Simulation summary

Within r2SCAN+rVV10, substitutional Mg_Hf defect at the (100) 180° domain wall of Pca2_1 HfO2 (defect at (0, 0, 0) of the nonpolar prototype cell, charge state -2, one per 51 Å² of a wall that preserves the tetragonal pattern and polar-layer registry) (remark: not checked against measurements; uncorrected for its images' field, which can attract the wall) is found to have an abs(E_domain 1 − E_domain 2) of the defect of 0.006 eV. substitutional Si_Hf defect at the (010) 180° domain wall of Pca2_1 Hf0.5Zr0.5O2 (tetragonal pattern kept, polar layers in register, cations ordered in planes alternating along c, -1% biaxial strain across the polar axis, charge 0, defect at (0, 0, 0) of the non-polar parent cell, one defect per 53 Å² of wall) was studied in r2SCAN+rVV10 (remark: not checked against measurements), where its abs(E_domain 1 − E_domain 2) of the defect equals 0.000 eV.